Computed values

monoclinic hafnia (space group #14), interstitial F complexed with substitutional Nb on the Hf site, charge -2, spin 1, about C1 symmetry, nucleus: O with 2 Hf at 2.00 to 2.01 Å and 1 Nb at 2.09 Å, 2.09 Å from the atom with the most spin; DFT-HSE06; isotropic ¹⁷O hyperfine coupling a 3.35 MHz; axial ¹⁷O hyperfine coupling b (A∥ = a + 2b) 1.39 MHz; net spin on the atom (in its Voronoi cell) 0.066 electrons; net s spin on the atom (in its PAW sphere) -0.001 electrons; net p spin on the atom (in its PAW sphere) 0.009 electrons